LDA gives hexagonal close-packed Mg ((0001) in-plane biaxial strain of +3%) (remark: doubtful: the k-mesh, or the interpolation on it, may be too coarse) an E_strained − E_unstrained of 9.545 meV/atom and an average in-plane stress (tensile positive) of 2.380 GPa.
PBEsol predicts that monoclinic Ta2O5 [C2/m, No. 12] has a median of the optical transition energies of 7.035 eV.
HSE06 gives tetragonal Hf2Ni2AlAs [I-42d, No. 122] (-1% [001] uniaxial strain) a computed minimum vertical band gap of 0.748 eV, a direction-averaged hole mass mh (harmonic mean) of 0.469 m0, an E_strained − E_unstrained of 1.097 meV/atom and a uniaxial stress σ (positive in tension) of -2.124 GPa.
r²SCAN gives rhombohedral TiSn3S7Se [R3m, No. 160] (+2% [0001] uniaxial strain) a V/N of 23.6 Å³/atom.